First-principles data

[r2SCAN+rVV10] In4GeS3 (Pmmn): 400–700 nm absorption cross section per volume of a sphere in water in the small-particle limit = 14 μm²/μm³, 700–1350 nm absorption cross section per volume of a sphere in water in the small-particle limit = 7.9 μm²/μm³
[DFT (r2SCAN)] Sr2Zn3Ge (Pmm2): formation energy = -0.4 eV atom⁻¹